Simulation summary

tetragonal Rb₃NiO₂ (100) surface (P4₂/mnm, tetragonal), 6.2 Å film
functional: DFT-HSE06
remark: doubtful
magnetic moment per atom: 0.17 μB/atom

tetragonal Fe₂HfF₈ (110) surface (I-42m, tetragonal), 7.0 Å film
functional: DFT-HSE06
magnetic moment per atom: 0.73 μB/atom

cubic ordered PuAs₀.₇₅P₀.₂₅ (Pm-3m, cubic)
functional: DFT-HSE06
magnetic moment per atom: 2.49 μB/atom

trigonal Co₂Si₃ (0001) surface (P-3m1, trigonal), 18.5 Å film
functional: DFT-r2SCAN
magnetic moment per atom: 0.07 μB/atom

NpO2 (Fm-3m), (110) surface, 7.5 Å film
functional: DFT-HSE06
magnetic moment per atom: 1.00 μB/atom

cubic Cr₄AgZnTe₈ (F-43m, cubic)
functional: HISS
magnetic moment per atom: 0.80 μB/atom

MoFe4 (I4/m), (110) surface, 13.5 Å film
functional: DFT-PBEsol
magnetic moment per atom: 1.72 μB/atom

Ti6TaCo5 (Immm), (001) surface, 6.3 Å film
functional: DFT-PBEsol
magnetic moment per atom: 0.00 μB/atom

orthorhombic perovskite NaCoF₃ (100) surface, 5.6 Å film
functional: DFT-PBEsol
remark: not the ground state
magnetic moment per atom: 0.60 μB/atom

MoO2, (111) film, about 8 Å thick, with Se for the outermost O
functional: PBEsol+SOC
magnetic moment per atom: 0.21 μB/atom

monoclinic Cs₃KNiO₄ (Cm, monoclinic)
functional: DFT-HSE06
magnetic moment per atom: 0.22 μB/atom

tetragonal TaMnRh₆ (P4/mmm, tetragonal)
functional: r2SCAN+rVV10
magnetic moment per atom: 0.46 μB/atom